NdCoSi (space group P4/nmm) was studied in r2SCAN+rVV10, where its volume equals 18.7 Å3/atom.
Within r2SCAN+rVV10, ThZnAsN (space group R-3m) is found to have a net magnetization of 0.00 μB per atom.
Within the study of a defect (r2SCAN+rVV10, against HSE06's band edges), the H interstitial in kesterite copper cadmium germanium sulfide is found to have a defect formation energy E<sub>f</sub> (E<sub>F</sub> at midgap, most favorable chemical potentials) of 1.69 eV.
Mo<sub>2</sub>Ir<sub>2</sub>N (space group P6<sub>3</sub>/mmc) was studied in r²SCAN, where its shear elastic modulus equals 181 GPa and its Young's modulus E equals 460 GPa.